DFT results

Q: What does HSE06 give for Ag on Al's site in α-Al2O3 (space group R-3c) (charge -1, spin 1/2, about C1 symmetry, nucleus: Al with 6 O at 1.82 to 2.01 Å, 2.83 Å from the atom with the most spin) (remark: the isotropic part lacks core polarization)?
A: The ²⁷Al isotropic hyperfine coupling constant is -5.17 MHz and the b(²⁷Al) = (A∥ − A_iso)/2 is 0.51 MHz.